monoclinic HfO2 (space group P21/c), Ba on Hf's site next to a vacancy of O, charge +1, spin 1/2, on the O site with 3 Hf at a mean 2.08 Å, about C1 symmetry, nucleus: O with 3 Hf at 2.05 to 2.18 Å and 1 O at 2.31 Å, 2.31 Å from the atom with the most spin; PBEsol on HSE06 geometries (remark: this charge is never the stable one); a_iso(¹⁷O): -23.7 MHz; A_dip(¹⁷O) (A∥ = A_iso + 2A_dip): -38.6 MHz; ¹⁷O NQCC: -3.37 MHz; local spin population from Voronoi analysis: 0.247 electrons
RhSi (space group Pnma), isolated [100] nanowire with a diameter of 0.94 nm, made, 28-atom Rh14Si14 repeat unit; PBEsol + non-self-consistent spin-orbit coupling on rescaled r2SCAN geometries (remark: partly reconstructed from the ideal cut); g(E_F), electronic density of states per atom at the Fermi level: 0.433 states/(eV atom)
Sc-doped wurtzite ZnO with Sc on 12.5% of cation sites and charge-compensating vacancies on 6.25% of cation sites, unstressed, one Zn39Sc6O48 SQS, +P to −P along the lowest unconstrained path located, 48 f.u. switched; r2SCAN+rVV10; volume per cation site (TS): 23.08 Å^3; c/a at the transition state: 1.384; calculated energy gap (at the transition state): 1.91 eV
clean Al(111) surface after addition of 10.9 O/nm², recoil ejection of Al from the surface, Al kicked along the outward surface normal, bonded to the surface by 9 Al-Al and 3 Al-O bonds, 0.68 Å beneath the topmost atom, 0.83 nm² supercell, T = 0 K; DFT-r2SCAN (remark: this method missed its lab check on differences between elements' cohesive energies); energy required to fully detach neutral Al without re-optimisation of any atomic positions: 8.03 eV